First-principles data

- Ca(OH)2 in P21/c, holes: HSE06 + SOC Seebeck coefficient at 600 K (doping 1e+18 per cm³) 798 μV/K, Seebeck coefficient at 600 K (doping 1e+19 per cm³) 599 μV/K, Seebeck coefficient at 600 K (doping 1e+20 per cm³) 401 μV/K, Seebeck coefficient at 600 K (doping 1e+21 per cm³) 206 μV/K
- parkerite-type Pd₃Bi₂Se₂, electrons in the conduction band: HSE06 + SOC Seebeck coefficient at 600 K (doping 1e+18 per cm³) -8 μV/K, Seebeck coefficient at 600 K (doping 1e+19 per cm³) -8 μV/K, Seebeck coefficient at 600 K (doping 1e+20 per cm³) -7 μV/K, Seebeck coefficient at 600 K (doping 1e+21 per cm³) -1 μV/K
- montroydite (HgO) in Pnma, holes: r²SCAN + SOC Seebeck coefficient at 600 K (doping 1e+18 per cm³) 760 μV/K, Seebeck coefficient at 600 K (doping 1e+19 per cm³) 562 μV/K, Seebeck coefficient at 600 K (doping 1e+20 per cm³) 366 μV/K, Seebeck coefficient at 600 K (doping 1e+21 per cm³) 181 μV/K
- kilchoanite (Ca₃Si₂O₇), electrons in the conduction band: HSE06 + SOC Seebeck coefficient at 600 K (doping 1e+18 per cm³) -495 μV/K, Seebeck coefficient at 600 K (doping 1e+19 per cm³) -299 μV/K, Seebeck coefficient at 600 K (doping 1e+20 per cm³) -125 μV/K
- Rb2SnO2 in P212121, holes: r²SCAN + SOC Seebeck coefficient at 600 K (doping 1e+18 per cm³) 661 μV/K, Seebeck coefficient at 600 K (doping 1e+19 per cm³) 463 μV/K, Seebeck coefficient at 600 K (doping 1e+20 per cm³) 269 μV/K, Seebeck coefficient at 600 K (doping 1e+21 per cm³) 101 μV/K
- CaSn(PO₄)₂ in C2/m, mobile holes (h⁺): HSE06 + SOC Seebeck coefficient at 600 K (doping 1e+18 per cm³) 745 μV/K, Seebeck coefficient at 600 K (doping 1e+19 per cm³) 547 μV/K, Seebeck coefficient at 600 K (doping 1e+20 per cm³) 349 μV/K, Seebeck coefficient at 600 K (doping 1e+21 per cm³) 153 μV/K
- FePSe in P2₁/c, electrons in the conduction band: HSE06 + SOC Seebeck coefficient at 600 K (doping 1e+18 per cm³) -696 μV/K, Seebeck coefficient at 600 K (doping 1e+19 per cm³) -500 μV/K, Seebeck coefficient at 600 K (doping 1e+20 per cm³) -305 μV/K, Seebeck coefficient at 600 K (doping 1e+21 per cm³) -135 μV/K
- YAgF₄ in P4/mmm, mobile holes (h⁺): r²SCAN + SOC (remark: The holes are so heavy that they may hop rather than move in bands, which the calculation assumes) Seebeck coefficient at 600 K (doping 1e+18 per cm³) 885 μV/K, Seebeck coefficient at 600 K (doping 1e+19 per cm³) 687 μV/K, Seebeck coefficient at 600 K (doping 1e+20 per cm³) 488 μV/K, Seebeck coefficient at 600 K (doping 1e+21 per cm³) 288 μV/K
- Ag2GaBO4 in I-4, holes: HSE06 + SOC Seebeck coefficient at 600 K (doping 1e+18 per cm³) 847 μV/K, Seebeck coefficient at 600 K (doping 1e+19 per cm³) 648 μV/K, Seebeck coefficient at 600 K (doping 1e+20 per cm³) 450 μV/K, Seebeck coefficient at 600 K (doping 1e+21 per cm³) 252 μV/K
- Ca₄Al₆O₁₃ in I4̄3m, mobile holes (h⁺): r²SCAN + SOC (remark: The holes are so heavy that they may hop rather than move in bands, which the calculation assumes) Seebeck coefficient at 600 K (doping 1e+18 per cm³) 918 μV/K, Seebeck coefficient at 600 K (doping 1e+19 per cm³) 720 μV/K, Seebeck coefficient at 600 K (doping 1e+20 per cm³) 522 μV/K, Seebeck coefficient at 600 K (doping 1e+21 per cm³) 327 μV/K
- Al3BN4 in Cm, electrons: r²SCAN + SOC Seebeck coefficient at 600 K (doping 1e+18 per cm³) -519 μV/K, Seebeck coefficient at 600 K (doping 1e+19 per cm³) -324 μV/K, Seebeck coefficient at 600 K (doping 1e+20 per cm³) -161 μV/K, Seebeck coefficient at 600 K (doping 1e+21 per cm³) -77 μV/K
- BaSbSe₂F in P1̄, electrons in the conduction band: HSE06 + SOC Seebeck coefficient at 600 K (doping 1e+18 per cm³) -566 μV/K, Seebeck coefficient at 600 K (doping 1e+19 per cm³) -369 μV/K, Seebeck coefficient at 600 K (doping 1e+20 per cm³) -186 μV/K, Seebeck coefficient at 600 K (doping 1e+21 per cm³) -81 μV/K